DFT results

Formula  Symmetry  Theory  Imaginary dielectric function ε<sub>2</sub> (interband only) at 0.5 eV  Imaginary dielectric function ε<sub>2</sub> (interband only) at 0.75 eV  Imaginary dielectric function ε<sub>2</sub> (interband only) at 1 eV  Imaginary dielectric function ε<sub>2</sub> (interband only) at 1.25 eV  Imaginary dielectric function ε<sub>2</sub> (interband only) at 1.5 eV  Imaginary dielectric function ε<sub>2</sub> (interband only) at 2 eV
VNiIr<sub>6</sub>  Fmmm  r2SCAN  169  123  92  65  53  44